DFT results

Formula & Space group & Method & Formation enthalpy [eV per atom] \\
\hline
trigonal Ra$_2$N & No. 164 & r2SCAN+D4 & -0.41 \\
HgRh2S4 & Fd-3m & DFT-r2SCAN & -0.54 \\